First-principles data

Q: What does r2SCAN + T-matrix and Boltzmann transport give for P at an interstitial site in 4H-SiC (4H polytype, charge +3, no free-carrier scattering, 1e20 defects/cm³, averaged over directions) (remark: this method missed its lab check on dopants that give free carriers; the defect's scattering is probably a little low)?
A: The phonon heat conductivity at a temperature of 200 K is 463 W/m·K, the phonon heat conductivity at a temperature of 400 K is 170 W/m·K and the phonon heat conductivity at a temperature of 600 K is 109 W/m·K.